Calculated properties

crystal & symmetry & functional & PDOS(E$_{F}$) of europium 5d orbitals per eV per atom of Eu & PDOS(E$_{F}$) of europium 4f orbitals per eV per atom of Eu & PDOS(E$_{F}$) of bismuth 6s orbitals per eV per atom of Bi & PDOS(E$_{F}$) of bismuth 6p orbitals per eV per atom of Bi & PDOS(E$_{F}$) of nitrogen 2p orbitals per eV per atom of N & PDOS(E$_{F}$) of oxygen 2p orbitals per eV per atom of O \\
\hline
EuBiO2(NO3) & Cm & r2SCAN & 0.063 & 2.68 & 0.003 & 0.058 & 0.50 & 0.15 \\